BEEF-vdW run on α-quartz SiO2 (P3221) finished: theoretical widest DOS gap near the Fermi level EF = 5.913 eV, theoretical electronic gap between occupied and empty levels = 5.913 eV [experiment: band gap = 9.0 eV (quartz, approximate)]
DFT-PBEsol run on (010)-oriented monoclinic NiCu2Sn4 surface (C2/m, no. 12), 6.2-Å-thick slab finished: average DOS within approximately ±0.2 eV of the Fermi level = 0.513 states/eV per atom